In experiments on Hf0.5Ti0.5O2 (orthorhombic, Pbcn), the optical gap is 3.42 eV (film, annealed, indirect allowed transition, XPS Hf:Ti 0.38:0.62, optical absorption). According to hybrid DFT (HSE06), neutral Hf on the Ti site in ordered Hf₀.₅Ti₀.₅O₂ (space group P4̄2₁m) (24-atom supercell) has a computed largest Eg near the Fermi energy of 4.004 eV and a computed gap between the highest occupied and lowest unoccupied levels of 4.004 eV. According to DFT (PBEsol), a neutral Sc-on-In antisite in Sc2InN3 (space group C2/m) (24-atom cell) has a computed largest Eg near the Fermi energy of 0.810 eV and a computed gap between the highest occupied and lowest unoccupied levels of 0.810 eV. According to HSE03, a Ge atom occupying a Sn lattice site in ordered Sn₀.₅Si₀.₅O₂ (space group P4̄2₁m) (1 out of 4) has a computed largest Eg near the Fermi energy of 3.831 eV and a computed gap between the highest occupied and lowest unoccupied levels of 3.831 eV. As measured, undoped SiC (phase not stated) has a band gap of 3.3 eV. At the hybrid DFT (HSE06) level, a P atom occupying a C lattice site (site 1 of 5) in silicon carbide (space group P3m1) (1 out of 20) shows a computed largest Eg near the Fermi energy of 1.753 eV and a computed gap between the highest occupied and lowest unoccupied levels of 0.000 eV. According to SCAN, neutral F at an interstitial site in ordered Cd₀.₅Zn₀.₅O (space group P4̄m2) (32-atom supercell) has a computed largest Eg near the Fermi energy of 0.273 eV and a computed gap between the highest occupied and lowest unoccupied levels of 0.117 eV. At the mBJ level, a Sb atom occupying a Cd lattice site in Zn₃CdTe₂Se₂ (space group Cmm2) (1 out of 4) shows a computed largest Eg near the Fermi energy of 1.511 eV and a computed gap between the highest occupied and lowest unoccupied levels of 0.000 eV. According to HSEsol, CaMg₅Te₆ (space group Cm) has a computed largest Eg near the Fermi energy of 3.064 eV and a computed gap between the highest occupied and lowest unoccupied levels of 3.064 eV. At the DFT (PBE) level, K2MnTe2 (space group Ibam) shows a computed largest Eg near the Fermi energy of 0.838 eV and a computed gap between the highest occupied and lowest unoccupied levels of 0.838 eV. When undoped La2Ti2O7 (monoclinic perovskite, P21) is measured, the band gap is 3.8 eV. At the DFT (r2SCAN) level, V substituting for Ti (site 2 of 2) in La2Ti2O7 (space group Cmc21) (1 in 8) shows a computed largest Eg near the Fermi energy of 1.834 eV and a computed gap between the highest occupied and lowest unoccupied levels of 1.149 eV. According to DFT (PBE), a neutral Se vacancy in a sheet of Ga2TeSe (36-atom cell) has a computed largest Eg near the Fermi energy of 0.501 eV and a computed gap between the highest occupied and lowest unoccupied levels of 0.501 eV. According to DFT (LDA), a Rb atom occupying a Cs lattice site in Cs₂LiIrC₆N₆ (space group Fm3̄m) (1 out of 4) has a computed largest Eg near the Fermi energy of 5.121 eV and a computed gap between the highest occupied and lowest unoccupied levels of 5.121 eV. According to LAK, BaAgAs (space group P6₃/mmc) has a computed largest Eg near the Fermi energy of 0.589 eV and a computed gap between the highest occupied and lowest unoccupied levels of 0.589 eV. According to HSE06@PBE, neutral Ga on the In site in AlInGa₂P₄ (space group I4̄2m) (32-atom supercell) has a computed largest Eg near the Fermi energy of 2.288 eV and a computed gap between the highest occupied and lowest unoccupied levels of 2.288 eV. As measured, undoped Ta2O5 (phase not stated) has a band gap of 4.0 eV (approximate). At the HSE06@PBE level, a neutral O interstitial in Ta2O5 (space group Cmmm) (28-atom cell) shows a computed largest Eg near the Fermi energy of 4.020 eV and a computed gap between the highest occupied and lowest unoccupied levels of 4.020 eV. At the DFT (PBEsol) level, neutral Si on the Ge site in ordered Ge₀.₅Si₀.₅O₂ (space group P2₁) (24-atom supercell) shows a computed largest Eg near the Fermi energy of 4.410 eV and a computed gap between the highest occupied and lowest unoccupied levels of 4.410 eV. According to DFT (PBE), an I atom occupying a Se lattice site (site 1 of 2) in Zn₃S₂Se (space group P3m1) (1 out of 8) has a computed largest Eg near the Fermi energy of 1.459 eV and a computed gap between the highest occupied and lowest unoccupied levels of 0.000 eV. According to PW91, double perovskite Ba2MgWO6 (space group Fm-3m) has a computed largest Eg near the Fermi energy of 2.772 eV and a computed gap between the highest occupied and lowest unoccupied levels of 2.772 eV. At the DFT (r2SCAN) level, ordered Mg₀.₂₅Zn₀.₇₅Cl₂ (space group P1) shows a computed largest Eg near the Fermi energy of 4.983 eV and a computed gap between the highest occupied and lowest unoccupied levels of 4.983 eV. According to GFN1-xTB (tight binding), a neutral W vacancy in a sheet of tungsten disulfide (36-atom supercell) has a computed largest Eg near the Fermi energy of 0.792 eV and a computed gap between the highest occupied and lowest unoccupied levels of 0.699 eV. When unstrained MgO (Fm-3m) is measured, the band gap is 7.7 eV (direct, optical). At the hybrid DFT (HSE06) level, MgO (space group R-3m) (under -2.4% of biaxial strain in the (111) plane) shows a computed largest Eg near the Fermi energy of 6.530 eV and a computed gap between the highest occupied and lowest unoccupied levels of 6.530 eV. At the revPBE level, InGa₂AlO₆ (space group R3) shows a computed largest Eg near the Fermi energy of 2.451 eV and a computed gap between the highest occupied and lowest unoccupied levels of 2.451 eV. According to PBE0@PBE, neutral Ge on the Si site in Mg₂GeSiO₆ (space group R3) (40-atom supercell) has a computed largest Eg near the Fermi energy of 7.225 eV and a computed gap between the highest occupied and lowest unoccupied levels of 7.225 eV. At the DFT (PBEsol) level, a neutral Na vacancy in NaLiAl₂Se₄ (space group C222₁) (32-atom supercell) shows a computed largest Eg near the Fermi energy of 2.470 eV and a computed gap between the highest occupied and lowest unoccupied levels of 0.000 eV. At the DFT (r2SCAN) level, Ge₂As₂Te₅ (space group P3̄m1) shows a computed largest Eg near the Fermi energy of 0.279 eV and a computed gap between the highest occupied and lowest unoccupied levels of 0.279 eV. In experiments on undoped SiO2 (phase not stated), the band gap is 9.0 eV (300 K). According to r2SCAN0, a Ga atom occupying a Si lattice site (site 3 of 3) in silica (space group C2) (1 out of 8) has a computed largest Eg near the Fermi energy of 6.469 eV, a computed gap between the highest occupied and lowest unoccupied levels of 1.043 eV, a cell spin magnetic moment of 1 Bohr magnetons and a maximum local spin moment of 0.243 Bohr magnetons. At the DFT (PBEsol) level, GaZnAlO₄ (space group R3m) shows a computed largest Eg near the Fermi energy of 1.886 eV and a computed gap between the highest occupied and lowest unoccupied levels of 1.886 eV. At the DFT (r2SCAN) level, a P atom occupying a Se lattice site in K₂SeS₂ (space group Cc) (1 out of 6) shows a computed largest Eg near the Fermi energy of 0.978 eV and a computed gap between the highest occupied and lowest unoccupied levels of 0.978 eV. Experiment gives undoped Si3N4 (amorphous) a band gap of 5.0 eV (stoichiometric). According to HSEsol, a Ce atom occupying a Si lattice site in willemite-II silicon nitride (1 out of 24) has a computed largest Eg near the Fermi energy of 3.115 eV and a computed gap between the highest occupied and lowest unoccupied levels of 3.115 eV. According to HSE06@PBE, a neutral S vacancy (site 2 of 4) in HgZnGa4S8 (space group P1) (28-atom cell) has a computed largest Eg near the Fermi energy of 2.552 eV and a computed gap between the highest occupied and lowest unoccupied levels of 2.552 eV. At the DFT (r2SCAN) level, Mg₅ZnO₆ (space group P31m) shows a computed largest Eg near the Fermi energy of 3.674 eV and a computed gap between the highest occupied and lowest unoccupied levels of 3.674 eV. According to DFT (PBE), N substituting for O in spinel ZnGa2O4 (space group Fd-3m) (6.25% N) has a computed largest Eg near the Fermi energy of 1.623 eV and a computed gap between the highest occupied and lowest unoccupied levels of 0.000 eV. At the r2SCAN+rVV10 level, a C atom occupying an As lattice site in GaAlAsSb (space group Pmm2) (1 out of 8) shows a computed largest Eg near the Fermi energy of 0.353 eV and a computed gap between the highest occupied and lowest unoccupied levels of 0.000 eV.